Simulation summary

Compound, System, Method, Remark, Result
glassy InGaZnO4, "O atom (bonded to 1 In, 1 Ga and 1 Zn; to 2 In, 1 Ga and 1 Zn without the defect; 2.47 Å from the defect) at interstitial H (charge -1; as H on metal; nearest metals In at 1.9 Å, In at 2.2 Å, Ga at 2.6 Å, Ga at 2.6 Å and Zn at 2.8 Å)", LAK on r2SCAN geometries, such values missed their lab check; a learned potential made the glass; usually not the lowest form at this charge, ¹⁷O quadrupole coupling constant (C_Q) 3.92 MHz
amorphous GaZnO_x (Ga/Zn = 1/2), "O atom (bonded to 1 Ga and 3 Zn; 3.14 Å from the defect) at an O vacancy (charge 0; the missing O was bonded to 2 Ga and 2 Zn; nearest metals Ga at 1.6 Å, Ga at 1.7 Å, Zn at 2.6 Å, Zn at 2.8 Å and Zn at 3.3 Å)", LAK on r2SCAN geometries, such values missed their lab check; a learned potential made the glass; includes a lasting rearrangement of the glass, ¹⁷O quadrupole coupling constant (C_Q) 2.84 MHz
amorphous GaZnO_x (Ga/Zn = 1/5), "O atom (bonded to 4 Zn; 3.39 Å from the defect) at interstitial H (charge -1; as a hydroxyl; nearest metals Zn at 2.4 Å, Zn at 2.4 Å, Zn at 2.6 Å, Zn at 2.6 Å and Zn at 2.7 Å)", LAK on r2SCAN geometries, "such values missed their lab check; a learned potential made the glass; metals trap two of the electrons, and in HSE06 such forms are almost never as stable as charge +1; includes a lasting rearrangement of the glass", ¹⁷O quadrupole coupling constant (C_Q) 4.12 MHz
amorphous GaZnO_x (Ga/Zn = 1/1), "O atom (bonded to 2 Ga and 1 Zn at 1.82 to 1.98 Å) (the higher in coupling of 2 such), defect-free, quenched sample 2", r2SCAN meta-GGA, such values missed their lab check; a learned potential made the glass, ¹⁷O quadrupole coupling constant (C_Q) 5.50 MHz; quadrupole asymmetry parameter η 0.43
amorphous GaZnO_x (Ga/Zn = 2/1), "O atom (bonded to 2 Ga and 2 Zn; to 2 Ga and 1 Zn without the defect; 2.49 Å from the defect) at an O vacancy (charge 0; the missing O was bonded to 2 Ga and 2 Zn; nearest metals Ga at 1.4 Å, Ga at 1.6 Å, Zn at 2.1 Å, Zn at 2.6 Å and Ga at 3.4 Å)", HSE06 on r2SCAN geometries, "such values missed their lab check; a learned potential made the glass; the sign means little, as η is near 1", ¹⁷O quadrupole coupling constant (C_Q) 4.24 MHz
non-crystalline In–Ga–Zn oxide with [In]:[Ga]:[Zn] = 1:4:1, "O atom (bonded to 3 Ga; to 3 Ga and 1 Zn without the defect; 2.71 Å from the defect) at an O vacancy (charge +2; the missing O was bonded to 1 In and 2 Ga; nearest metals Ga at 2.6 Å, In at 2.7 Å, Ga at 3.1 Å, Ga at 3.3 Å and Zn at 3.4 Å)", LAK on r2SCAN geometries, such values missed their lab check; a learned potential made the glass; includes a lasting rearrangement of the glass, ¹⁷O quadrupole coupling constant (C_Q) 5.58 MHz
amorphous In-Ga-Zn oxide (In:Ga:Zn = 1:1:2), "O atom (bonded to 1 In, 1 Ga and 2 Zn; 3.10 Å from the defect) at an O vacancy holding one H (charge -1; as H on metal; the missing O was bonded to 1 Ga and 2 Zn; nearest metals Zn at 1.6 Å, Zn at 1.9 Å, Ga at 2.0 Å, Zn at 2.9 Å and Ga at 3.3 Å)", HSE06 on r2SCAN geometries, "such values missed their lab check; a learned potential made the glass; it may ionize in a larger cell; metals trap two of the electrons, and in HSE06 such forms are almost never as stable as charge +1", ¹⁷O quadrupole coupling constant (C_Q) 3.17 MHz
non-crystalline In–Ga–Zn oxide with [In]:[Ga]:[Zn] = 4:1:1, "O atom (bonded to 4 In at 2.11 to 2.31 Å), defect-free, quenched sample 2", LAK on r2SCAN geometries, such values missed their lab check; a learned potential made the glass, ¹⁷O quadrupole coupling constant (C_Q) -2.26 MHz
non-crystalline In–Ga–Zn oxide with [In]:[Ga]:[Zn] = 2:3:1, "O atom (bonded to 2 Ga and 1 Zn; 2.81 Å from the defect) at interstitial H (charge +1; as a hydroxyl; nearest metals Ga at 2.4 Å, In at 2.4 Å, Zn at 2.5 Å, Ga at 2.6 Å and Ga at 2.9 Å)", r2SCAN meta-GGA, such values missed their lab check; a learned potential made the glass, ¹⁷O quadrupole coupling constant (C_Q) 4.32 MHz; quadrupole asymmetry parameter η 0.70
non-crystalline In–Ga–Zn oxide with [In]:[Ga]:[Zn] = 5:1:3, "O atom (bonded to 3 In at 2.11 to 2.19 Å), defect-free, quenched sample 3", r2SCAN with semicore states, "such values missed their lab check; a learned potential made the glass; the sign means little, as η is near 1", ¹⁷O quadrupole coupling constant (C_Q) -3.12 MHz
non-crystalline In–Ga–Zn oxide with [In]:[Ga]:[Zn] = 1:1:4, "O atom (bonded to 1 In, 2 Ga and 1 Zn; to 1 In, 1 Ga and 1 Zn without the defect; 3.21 Å from the defect) at an O vacancy holding one H (charge -1; as H on metal; the missing O was bonded to 1 In and 3 Zn; nearest metals Ga at 1.5 Å, In at 1.8 Å, Zn at 2.5 Å, Zn at 2.6 Å and Zn at 3.3 Å)", LAK on r2SCAN geometries, "such values missed their lab check; a learned potential made the glass; metals trap two of the electrons, and in HSE06 such forms are almost never as stable as charge +1", ¹⁷O quadrupole coupling constant (C_Q) 3.00 MHz
amorphous InGaO_x (In/Ga = 2/1), "O atom (bonded to 2 In and 1 Ga; 3.61 Å from the defect) at interstitial H (charge -1; as H on metal; nearest metals Ga at 1.8 Å, In at 1.8 Å, In at 2.9 Å, Ga at 3.0 Å and Ga at 3.3 Å)", LAK on r2SCAN geometries, such values missed their lab check; a learned potential made the glass; usually not the lowest form at this charge, ¹⁷O quadrupole coupling constant (C_Q) 4.30 MHz
non-crystalline In–Ga–Zn oxide with [In]:[Ga]:[Zn] = 5:1:6, "O atom (bonded to 3 In and 1 Zn at 2.06 to 2.32 Å), defect-free, quenched sample 4", LAK on r2SCAN geometries, such values missed their lab check; a learned potential made the glass, ¹⁷O quadrupole coupling constant (C_Q) -2.89 MHz
amorphous InZnO_x (In/Zn = 1/2), "O atom (bonded to 1 In and 2 Zn at 1.88 to 2.12 Å), defect-free, quenched sample 2", HSE06 on r2SCAN geometries, such values missed their lab check; a learned potential made the glass, ¹⁷O quadrupole coupling constant (C_Q) 3.90 MHz
amorphous In-Ga-Zn oxide (In:Ga:Zn = 4:2:3), "O atom (bonded to 1 Ga and 3 Zn; 3.22 Å from the defect) at an O vacancy holding one H (charge +1; as H on metal; the missing O was bonded to 3 In; nearest metals In at 2.0 Å, In at 2.5 Å, Zn at 2.8 Å, In at 2.9 Å and In at 3.3 Å)", LAK on r2SCAN geometries, such values missed their lab check; a learned potential made the glass, ¹⁷O quadrupole coupling constant (C_Q) -3.50 MHz
amorphous In-Ga-Zn oxide (In:Ga:Zn = 10:1:1), "O atom (bonded to 4 In; 3.52 Å from the defect) at an O vacancy (charge 0; the missing O was bonded to 4 In; nearest metals In at 1.9 Å, In at 2.1 Å, In at 2.3 Å, In at 2.3 Å and In at 3.4 Å)", LAK on r2SCAN geometries, "such values missed their lab check; a learned potential made the glass; the sign means little, as η is near 1", ¹⁷O quadrupole coupling constant (C_Q) 1.73 MHz
amorphous InGaO_x (In/Ga = 1/1), "O atom (bonded to 3 In and 1 Ga; to 2 In and 1 Ga without the defect; 3.84 Å from the defect) at an O vacancy (charge 0; the missing O was bonded to 1 In and 2 Ga; nearest metals Ga at 1.7 Å, Ga at 1.7 Å, In at 2.5 Å, In at 2.9 Å and Ga at 3.2 Å)", r2SCAN meta-GGA, such values missed their lab check; a learned potential made the glass, ¹⁷O quadrupole coupling constant (C_Q) -2.21 MHz; quadrupole asymmetry parameter η 0.84
non-crystalline In–Ga–Zn oxide with [In]:[Ga]:[Zn] = 2:1:1, "O atom (bonded to 3 In and 1 Zn; 3.10 Å from the defect) at interstitial H (charge -1; as H on metal; nearest metals Zn at 1.6 Å, In at 1.8 Å, In at 3.2 Å, In at 3.4 Å and Ga at 3.5 Å)", LAK on r2SCAN geometries, such values missed their lab check; a learned potential made the glass; usually not the lowest form at this charge; includes a lasting rearrangement of the glass, ¹⁷O quadrupole coupling constant (C_Q) 1.77 MHz
amorphous Ga2O3, "O atom (bonded to 3 Ga at 1.85 to 1.90 Å) (the lower in coupling of 2 such), defect-free, quenched sample 3", HSE06 on r2SCAN geometries, such values missed their lab check; a learned potential made the glass, ¹⁷O quadrupole coupling constant (C_Q) 4.71 MHz
amorphous InZnO_x (In/Zn = 5/1), "O atom (bonded to 4 In at 2.07 to 2.33 Å), defect-free, quenched sample 2", HSE06 on r2SCAN geometries, such values missed their lab check; a learned potential made the glass, ¹⁷O quadrupole coupling constant (C_Q) 3.36 MHz
amorphous In-Ga-Zn oxide (In:Ga:Zn = 1:2:1), "O atom (bonded to 2 In and 1 Ga; 3.37 Å from the defect) at an O vacancy (charge +2; the missing O was bonded to 1 In and 2 Ga; nearest metals In at 1.8 Å, Ga at 1.9 Å, Ga at 2.2 Å, Ga at 3.5 Å and Zn at 3.7 Å)", LAK on r2SCAN geometries, such values missed their lab check; a learned potential made the glass; includes a lasting rearrangement of the glass, ¹⁷O quadrupole coupling constant (C_Q) 4.60 MHz
non-crystalline In–Ga–Zn oxide with [In]:[Ga]:[Zn] = 1:3:6, "O atom (bonded to 1 In, 1 Ga and 2 Zn at 1.87 to 2.36 Å), defect-free, quenched sample 3", LAK on r2SCAN geometries, such values missed their lab check; a learned potential made the glass, ¹⁷O quadrupole coupling constant (C_Q) -3.11 MHz
amorphous In-Ga-Zn oxide (In:Ga:Zn = 2:1:3), "O atom (bonded to 2 In, 1 Ga and 1 Zn; 3.06 Å from the defect) at an O vacancy (charge +2; the missing O was bonded to 1 In, 1 Ga and 2 Zn; nearest metals Zn at 2.1 Å, Zn at 2.1 Å, In at 2.4 Å, Ga at 2.6 Å and In at 3.0 Å)", HSE06 on r2SCAN geometries, such values missed their lab check; a learned potential made the glass, ¹⁷O quadrupole coupling constant (C_Q) 3.15 MHz
non-crystalline In–Ga–Zn oxide with [In]:[Ga]:[Zn] = 3:1:1, "O atom (bonded to 3 In and 1 Zn; 3.48 Å from the defect) at interstitial H (charge -1; as H on metal; nearest metals In at 1.8 Å, Ga at 1.8 Å, In at 3.1 Å, Ga at 3.1 Å and In at 3.4 Å)", r2SCAN meta-GGA, such values missed their lab check; a learned potential made the glass; usually not the lowest form at this charge, ¹⁷O quadrupole coupling constant (C_Q) -2.24 MHz; quadrupole asymmetry parameter η 0.88
amorphous InZnO_x (In/Zn = 1/1), "O atom (bonded to 4 In; 3.98 Å from the defect) at an O vacancy (charge +2; the missing O was bonded to 3 In; nearest metals In at 1.9 Å, In at 2.1 Å, In at 2.6 Å, Zn at 2.9 Å and Zn at 3.3 Å)", r2SCAN meta-GGA, such values missed their lab check; a learned potential made the glass, ¹⁷O quadrupole coupling constant (C_Q) 1.53 MHz; quadrupole asymmetry parameter η 0.64
glassy In2O3, "O atom (bonded to 4 In at 2.13 to 2.50 Å) (the higher in coupling of 2 such), defect-free, quenched sample 1", r2SCAN with semicore states, such values missed their lab check; a learned potential made the glass, ¹⁷O quadrupole coupling constant (C_Q) 1.99 MHz
amorphous In-Ga-Zn oxide (In:Ga:Zn = 3:1:2), "O atom (bonded to 1 In, 1 Ga and 1 Zn at 1.86 to 2.17 Å), defect-free, quenched sample 1", LAK on r2SCAN geometries, such values missed their lab check; a learned potential made the glass, ¹⁷O quadrupole coupling constant (C_Q) 2.66 MHz
non-crystalline In–Ga–Zn oxide with [In]:[Ga]:[Zn] = 2:2:1, "O atom (bonded to 3 Ga; 2.38 Å from the defect) at interstitial H (charge +1; as a hydroxyl; nearest metals Ga at 2.3 Å, Zn at 2.6 Å, Ga at 2.9 Å, In at 3.1 Å and Ga at 3.2 Å)", HSE06 on r2SCAN geometries, such values missed their lab check; a learned potential made the glass; includes a lasting rearrangement of the glass, ¹⁷O quadrupole coupling constant (C_Q) 4.66 MHz
amorphous In-Ga-Zn oxide (In:Ga:Zn = 1:3:2), "O atom (bonded to 3 In and 1 Zn at 2.02 to 2.23 Å), defect-free, quenched sample 2", r2SCAN meta-GGA, such values missed their lab check; a learned potential made the glass, ¹⁷O quadrupole coupling constant (C_Q) -2.17 MHz; quadrupole asymmetry parameter η 0.76
amorphous InGaO_x (In/Ga = 3/1), "O atom (bonded to 3 In and 1 Ga; 2.77 Å from the defect) at interstitial H (charge -1; as H on metal; nearest metals Ga at 1.5 Å, Ga at 3.0 Å, In at 3.0 Å, Ga at 3.1 Å and Ga at 3.2 Å)", HSE06 on r2SCAN geometries, such values missed their lab check; a learned potential made the glass; usually not the lowest form at this charge, ¹⁷O quadrupole coupling constant (C_Q) 3.56 MHz